Within RPBE, the (31$\bar{4}$4) twin boundary in Mg-type Ru (remark: the same calculation in r2SCAN missed its lab check) is found to have a grain boundary energy per unit area of 1.923 J m-2.
OH-terminated a-InGaZnO$_{4}$ (rearranged) after substitution of Br for 6.9 OH per nm² (surface unit cell of 1.16 nm²) was studied in rev-vdW-DF2//r2SCAN+rVV10 (remark: a rebuilt layer, which a real surface needn't reach; one patch of a glass that a learned potential made), where its ΔE$_{vac}$ vs. the unmodified surface (referenced to the potential deep in the slab) equals 1.16 eV.
CHNH$_{2}$ adsorbed on the Al/Ni-terminated NiAl(110) surface was studied in rev-vdW-DF2, where its net Bader charge of the adsorbate equals -1.04 e, its change in work function due to adsorption of one adsorbate per 0.94 nm² equals -0.73 eV and its upper end of the adsorbate's harmonic vibrational spectrum equals 3347 cm⁻¹.
Within r²SCAN, Si3Ge (P-4m2) with Te on 12.5% of the Ge sites (1.5×10²¹ cm⁻³) (ordered alloy, periodic array of neutral dopants, at the undoped r2SCAN lattice, no spin-orbit coupling) (remark: not checked against measurements; the Fermi level is uncertain; the sampled k-points may miss some valleys) is found to have a Fermi level relative to the conduction band minimum of 0.881 eV.
Within ωB97M-V//r2SCAN+rVV10, the reaction O-InMe2* + O3 → O-InMe(CH2-OOOH)* (oxidant's insertion; following O-H* + InMe3 → O-InMe2* + CH4; the grafted In is bonded to one O and one OH of the surface) on α-cristobalite SiO2(101) with 4.9 single silanols per nm² (1.63 nm² cell) (remark: not checked against measurements; one determinant describes ozone poorly) is found to have a transition-state energy relative to the separated reactants of 0.71 eV and an E$_{a}$,rev of 2.82 eV.
the reaction MoO2I2(g) + 2 H2(g) → Mo(s) + I2(g) + 2 H2O(g) was studied in ωB97M(2) with measured sublimation enthalpies (remark: the same calculation in ωB97M-V missed its lab check), where its heat of reaction at 298 K (ΔH) equals 0.18 eV.
Within PBE0-D3(BJ) on r2SCAN+rVV10 geometries, the reaction Si-N + H2 → Si-H + H-N of one molecule with one Si-N bond in a-SiOCN (11 at.% H, Si$_{40}$O$_{40}$N$_{18}$C$_{10}$H$_{14}$ supercell) (one site picked for a low product, d(Si–N) = 1.75 Å, CN(attacked Si) = 2 O + 2 N, CN(leaving N) = 3 Si, ∠Si–N–Si = 125° and 126° to this bond) (remark: the same calculation in r2SCAN+rVV10 missed its lab check on reaction energies; the glass is a bond-switching model) is found to have an E(product) − E(empty glass) − E(free molecule) of -0.31 eV.
Within LC-ωPBE-D3(BJ)/SMD//B3LYP-D4, the aqueous cleavage of the Ge-Ge bond of Ge(GeH3)(OH)2-GeH3 (a cluster model of germanium) by water (helped by F⁻) (3 extra explicit H2O, [etchant] = 1 M, direct route, no adduct) (remark: this method missed its lab check; ωB97M-V's barriers for Ge and SiGe are far above those from measured etch rates) is found to have an overall free-energy barrier ΔG‡ (25 °C, largest climb from the reactants or any earlier minimum) of 131.7 kJ/mol and a log10 of the pseudo-first-order Eyring rate constant per bond in s⁻¹ at 25 °C and 1 mol/L etchant of -10.3.
Within ωB97M-V/SMD//B3LYP-D4, the transformation of Zr(OH)$_{3}$(OZrF(OH)$_{2}$) into ZrF$_{2}$(OH)$_{2}$ and Zr(OH)$_{4}$ by reaction with HF under aqueous conditions (non-ionized species at 1 mol·L⁻¹ in pure water, solvent not modeled explicitly) (remark: checked against only a few measurements; the continuum hydrates HF too weakly) is found to have a ΔG at 25 °C of -47.7 kJ/mol and an electronic energy of reaction of -23.4 kJ/mol.
Within rev-vdW-DF2, the reaction SiCl3N(C(CH3)(NCH3))(CH3)* → SiCl2N(C(CH3)(NCH3))(CH3)* + Cl* on Si-terminated NiSi2(111) (remark: this method missed its lab check; the saddle is mainly another motion than the bond's breaking) is found to have an E$_{TS}$ − E(gas-phase reactant) of -0.30 eV.
Within PBEsol (partly with r2SCAN force constants) + T-matrix and Boltzmann transport, a substitutional scandium impurity at the indium site in bixbyite indium(III) oxide (1 × 10²⁰ cm⁻³ neutral defects on C2 indium sites) (remark: the same calculation in r2SCAN missed its lab check) is found to have a reduction in lattice thermal conductivity at 300 K of 3.2 % and an additional thermal resistivity at 300 K of 2.6 m K/kW.
Within r2SCAN+rVV10, the band of the scissor of NH2 bonded to Si (5 modes per cell) at the reacting site before the step N-H* + Hf(NEtMe)4 → N-Hf(NEtMe)3* + HNEtMe on β-Si$_{3}$N$_{4}$(0001) with 6.0 NH$_{2}$/nm² and 6.0 NH/nm² (1.5 nm² supercell) (remark: such values missed their lab check in r2SCAN+rVV10) is found to have an ω$_{harm}$ (lowest mode of the band) of 1522 cm⁻¹, a position of the band's highest-lying mode in the harmonic approximation of 1536 cm⁻¹, a harmonic wavenumber for polarization perpendicular to the surface of 1535 cm⁻¹ and a harmonic frequency ω as probed by a surface-parallel IR field of 1524 cm⁻¹.
the reaction Co(Me-amd)* + O* → Co(CH3NC(CH3)NCH2)* + OH* on Co(0001) (Me-amd: N,N'-dimethylacetamidinate) was studied in optB88-vdW//rev-vdW-DF2 (remark: this method puts whole depositions too far uphill), where its reaction energy E$_{rxn}$, non-interacting separate adsorbates equals 0.08 eV.
interstitial H in amorphous In-Ga oxide (In:Ga = 1:1) (Fermi level at the conduction band minimum, against ½H2) was studied in HISS (remark: a learned potential made the glass; the activation energy is too high, to judge by measurements), where its SD over samples of E$_{f}$,min + E$_{m}$,LR, q = +1 equals 0.12 eV.
Br atom elimination from ZrOBr$_{2}$ upon gas-phase electron capture to leave the ZrOBr⁻ anion was studied in r2SCAN-D4//ωB97X-D3(BJ) (remark: not checked against measurements), where its thermochemical onset at 0 K equals 2.91 eV.
Within DD-PBE0 on r2SCAN geometries, La interstitial in a-AlN (q = +1 e, Fermi level in mid-gap, arithmetic mean over the global-minimum sites of the cells) (remark: not checked against measurements; a learned potential made the glass; the glass settled further in some cells) is found to have an E$_{sol}$ (ref. free La atom) of -4.42 eV.
Within RPA+rSE@PBEsol//r2SCAN+rVV10, SiMe3(NMe2) adsorbed on aminated monoclinic HfO2(001), with 3.8 bridging NH2 and 3.8 bridging OH per nm² (not dissociated, surface concentration 0.95E14 cm-2) (remark: not checked against measurements; the surface is metastable, as it has a lower form) is found to have an adsorbate binding energy E$_{b}$ (more negative = stronger binding) of -0.66 eV.
Within ωB97M-V/SMD//B3LYP-D4, the aqueous-phase reaction in which peroxyacetic acid oxidizes the Si–H bond of the silicon model cluster Si(SiH$_{3}$)(OH)$_{2}$–H (explicit solvation by 3 extra waters, 1 molar etchant, oxidation in more than one elementary step) (remark: this method missed its lab check) is found to have a ΔE$_{elec}$ of the product complex vs. separated reactants of -504.6 kJ/mol.
O_i in a-In-Ga-Zn-O (In:Ga:Zn = 1:3:6) (site hosting a peroxo group at defect charge 0, one O having Ga and Zn neighbors at 1.92 and 2.23 Å respectively, its partner two Ga at 1.92 and 1.94 Å) was studied in HSE06 (remark: a learned potential made the glass; not checked against measurements, and a related check on crystals missed; a single hole may be bound too weakly; one site in one model; a lower form of another sort isn't counted), where its E$_{c}$ − ε(0/-) equals 0.71 eV, its E$_{c}$ − ε(-/2-) equals 1.80 eV, its acceptor ionization energy (0/-) equals 2.01 eV and its ε(-/2-) − E$_{v}$ equals 0.93 eV.
gaseous Ir(C2H4)2 (name: bis(ethylene)iridium) was studied in ωB97X-D3(BJ), where its center–ligand internuclear distance R(Ir–C) equals 2.118 Å and its C2H4-Ir-C2H4 angle equals 180 degrees.
Within r2SCAN+rVV10, a Si dangling bond (backed by three Si, a model of the Pb1 centre) near the interface of SiO$_{2}$/Si(001) (0.6 Å into the Si from interface 2, total charge 0, reaction: Si-H + H2O → Si-OH + H2) (remark: one path at one site in one model; the products have a lower arrangement; not checked against measurements) is found to have an E$_{FS}$ relative to isolated neutral passivated site + H$_{2}$O(g) of -0.27 eV.
Within r2SCAN+rVV10, antipolar orthorhombic (Pbca) ZrO2 with Nd on 6.25% of the cation sites and compensating vacancies on 1.56% of the O sites (stress-free, one quasi-random Zr30Nd2O63 cell) is found to have a unit-cell volume per cation site of 34.21 Å^3.
Within LC-ωPBE-D3(BJ)/SMD//B3LYP-D4, water attack on cluster-modeled SnO$_{2}$ (Sn(OH)$_{3}$-OSn(OH)$_{3}$) with Sn-O bond rupture in aqueous solution (no further explicit waters, etchant at 1 mol/L, hydrolysis) (remark: this method missed its lab check; the change with temperature is unreliable; the metal has fewer neighbors than in many solids, so may react far more easily than its film; the metal may hold too few waters; ωB97M-V's barriers on metals are below measured ones; forms with a further bridge, which can be much lower, were left out) is found to have a log10 k (Eyring, per bond, k in s⁻¹, 80 °C, pure water) of 7.1 and a log10 k (Eyring, per bond, k in s⁻¹, 160 °C, pure water) of 7.9.
Within rev-vdW-DF2//r2SCAN+rVV10, the reaction MoO2Cl2 → MoO2Cl2* (between the inhibitors) at a full inhibitor layer of pivalic acid (bound by tBuCOOH → C5H9O2* + ½ H2; 3.9 per nm²), less one molecule per cell, on bare TiN(100) surface (1.78 nm² surface unit cell) (remark: not checked against measurements; the adsorbed precursor is ionized, so this holds only at about one per cell; the top may be a constrained point on the way into the layer) is found to have a reaction barrier from the adsorbed state of 0.57 eV.
Sn at the Ta-terminated Cu(111)/B1-TaN(111) coincidence interface (solute coverage 1 atom per 0.72 nm², 13:9 coincidence cell, 13.9° rotation, TaN strained -2.3% and -2.3%) was studied in r²SCAN (remark: not checked against measurements; an idealized interface, with no sites tried inside the TaN; the partner has distorted; the conductor would break within itself first), where its fracture-surface segregation energy of a solute from a substitutional site in bulk Cu to the TaN fracture surface, negative if bound equals -1.78 eV.
Within DD-PBE0 on HSE06 geometries, a missing oxygen atom complexed with a missing oxygen atom in m-zirconium dioxide (charge +1, spin 1/2, on the O site with 4 Zr at a mean 2.21 Å and the O site with 3 Zr at a mean 2.09 Å, about C1 symmetry, nucleus: Zr with 5 O at 2.03 to 2.23 Å, 3.47 Å from the atom with the most spin) (remark: not checked against measurements) is found to have a quadrupole interaction constant eQV_zz/h for zirconium-91 of -47.4 MHz.
Within rev-vdW-DF2, H atom transfer from adsorbed MoO(OH) to the Si-terminated Mo$_{5}$Si$_{3}$(110) surface, leaving MoO$_{2}$* is found to have a transition-state O–H bond length for the bond being broken of 1.28 Å, an abs(ν$_{imag}$) at the TS, rigid slab of 1308 cm⁻¹, a net adsorbate charge at the transition state from Bader analysis of -0.80 e and a zero-point energy correction to the forward activation energy of -0.16 eV.
Within CCSD(T)//PBE0-D3(BJ), the gas-phase reaction Ti(NHMe)4 → TiH(NHMe)3 + HN=CH2 (remark: not checked against measurements) is found to have a ΔH(298 K) of reaction of 201.4 kJ/mol.
Within ωB97M-V/SMD//B3LYP-D4, the aqueous-phase oxidation of Ge(SiH$_{3}$)(OH)$_{2}$-SiH$_{3}$ (a cluster representing SiGe) at the Ge-Si bond by the HO$_{2}$⁻ ion (explicit solvation by 4 extra waters, 1 molar etchant, oxidation in more than one elementary step) (remark: this method missed its lab check) is found to have a ΔG(separated reactants → reactant complex) at 25 °C of 8.3 kJ/mol, a ΔG‡(TS1) vs. separated reactants (Si–O formation, 25 °C) of 17.0 kJ/mol, a ΔG (separated reactants → intermediate, bond uncleaved, T = 25 °C) of 7.5 kJ/mol, a Gibbs energy of the second transition state relative to the separated reactants (Ge-O forms, Ge-Si breaks, O-O breaks and H transfer, 25 °C) of 17.3 kJ/mol and a free energy of the product complex with respect to the isolated reactants at 25 °C of -461.4 kJ/mol.
Within transition-state theory on rev-vdW-DF2//r2SCAN+rVV10, the reaction C4H9S* + H2 → BuSH + H* at a full inhibitor layer of butanethiol (bound by BuSH → C4H9S* + ½ H2; 6.1 per nm²) on bare Cu(111) (1.48 nm² cell, gas at 10 Pa) (remark: r2SCAN+rVV10 missed its lab check on layers' densities and losses; a higher saddle may lie on the way) is found to have a common logarithm of the rate coefficient for the reverse process (per second) at 250 °C of 10.1 and a log10 of the reaction probability per impingement at T = 250 °C of -13.0.
A Mo atom (in Cl2MoO2; bonded to 2 O and 2 Cl, and to Si of the surface) of reacted MoO2Cl2 (inserted into a surface Si-Si bond) on Si(100)-(2×1) slab with one OH at the same end of every dimer in a row and one H at the opposite end (adsorption density 0.85 nm⁻²) was studied in PBEsol ΔSCF on r2SCAN+rVV10 geometries (remark: its lab check passed, but had no case like this; its calibration, in a metal, may not carry over; other products may be lower; less sure, as electrons probably drifted into a level that the hole pulls down; functionals disagree widely; less sure for a transition metal in a compound), where its BE(Mo 3d5/2) relative to E$_{vac}$ of the surface prior to adsorption (single-line experimental calibration) equals 234.53 eV.
Within transition-state theory on optB88-vdW//r2SCAN+rVV10, the reaction HfCl4 → HfCl4* (between the inhibitors) at a full inhibitor layer of (dimethylamino)trimethylsilane (bound by SiMe3(NMe2) → SiC3H9* + C2H6N*; 1.3 per nm²) on clean (001) surface of C54-type TiSi$_{2}$ (1.57 nm² supercell, gas pressure 10 Pa) (remark: not checked against measurements; from a constrained structure, not a true saddle; the inhibitors move aside, over an unknown barrier; the slab has a lower form; the top may be a constrained point on the way into the layer; with estimated vibrations) is found to have an Arrhenius activation energy for reaction from the adsorbed state (250 °C) of 0.07 eV, a lg(k/s⁻¹) for the reaction starting from the adsorbed state, 250 °C of 12.8, a common logarithm of the rate coefficient for the reverse process (per second) at 250 °C of -1.2 and a log10 of the reaction probability per impingement at T = 250 °C of -0.1.